tetragonal Ba2S2Te2Zr [I4/mmm], -1.5% axial strain in the [001] direction; mBEEF; volume 32 Å³/atom
tetragonal Al2CrIr2NiTi2 [P-4m2]; LDA; elastic constant C13 188.2 GPa; elastic constant C33 298.3 GPa; elastic constant C44 128.1 GPa; largest spin moment on one atom 1.089 μB; magnetocrystalline anisotropy (positive for an easy axis) -0.056 meV/atom; magnetocrystalline anisotropy per volume (positive for an easy axis) -0.681 MJ/m³